Simulation summary

[HISS] O vacancy in the vicinity of the a-InGaZnO4/a-Al2O3 interface, d = 5.1 Å from interface 2 into a-Al2O3, local coordination 3 × Al, EF = EV (a-InGaZnO4), μ ref. O2 molecule (remark: one site in one model; not checked against measurements): formation energy of the defect with charge q = +1 = 2.69 eV, formation energy of the defect with charge q = 0 = 6.48 eV
[optB88-vdW//rev-vdW-DF2] CHNH adsorbed on Mo(110) (remark: the same calculation in rev-vdW-DF2 missed its lab check): E_f [CH4(g)/NH3(g)/H2(g) reference] = -0.14 eV
[rev-vdW-DF2] SiHSiH/Ru(10-15) adsorption system (remark: this method missed its lab check; an adsorbate has partly split): formation energy (reference species: SiH4(g), H2(g)) = -4.89 eV
[rev-vdW-DF2] CH3CCHCCH adsorbed on the Al/Ir-terminated IrAl(110) surface (remark: this method missed its lab check): formation energy (reference species: CH4(g), H2(g)) = 5.03 eV